| compound | symmetry | system | method | average displacement of first-nearest-neighbor atoms away from the defect site [Å] | largest displacement of a host atom [Å] |
|---|---|---|---|---|---|
| SiGe | P1, no. 1 | neutral germanium vacancy (V_{Ge}) (site 3 of 7), 28-atom supercell | DFT (r2SCAN) | -0.278 | 0.753 |